Calculated properties

formula; space group; case; method; result
(110) tetragonal CoPdNi2 surface; P4/mmm; film thickness 7.3 Å; r²SCAN; E_surf 2.1 J/m2
ferroelectric lithium tantalate; -; Ga_Ta, Ga doping level: 12.5%; HSE06; "a-axis length 5.116 angstrom; c lattice constant 13.88 angstrom; average bond length at the dopant site (6 nearest neighbors) 1.969 angstrom; change in average atomic volume -0.228 %"
InSn3Se4; P4/mmm; (110) surface, 8.9 Å film; HSE03; vacuum work function 4.2 eV
Ge2As2Te5; P-3m1; Sn substituting for Ge, 12.5% Sn; HISS; "calculated largest Eg near the Fermi energy 0.543 eV; calculated energy gap between occupied and unoccupied states 0.543 eV"
Ra2CaWO6; Fm-3m; -; PET-MAD-S 1.6 (machine-learned potential); "Hill shear modulus 55.97 GPa; aggregate Young's modulus Y (VRH) 139.2 GPa; C11 188.2 GPa; C12 41.59 GPa; C44 46.67 GPa; Hill-averaged Poisson ratio 0.244"
KHS; R3m; Na substituting for K, 1 in 12; MACE-MPA-0 (machine-learned potential); ΔE_sub 0.5 eV
NiAs-type TiSe; P63/mmc; Cd substituting for Ti, 1 in 18; PET-MAD-S 1.6 (machine-learned potential); ΔE_sub 2.1 eV
tetragonal CdSnBi2; I-42d; -; mBEEF; electronic DOS in a window of about ±0.2 eV centered on the Fermi energy 0.093 states/eV per atom